When NbWSi [Fmmm] is calculated with HSE, the E_form is -0.4 eV atom⁻¹. We ran SCAN on W2AlSi3 [P4mm] and found that its E_form is -0.2 eV atom⁻¹. When Be5Zr [P6/mmm] is calculated with PET-OMAD-S (machine-learned potential), the E_form is -0.2 eV atom⁻¹. When In2B3As2Sb3 [Imm2] is calculated with AM05, the E_form is 0.3 eV atom⁻¹.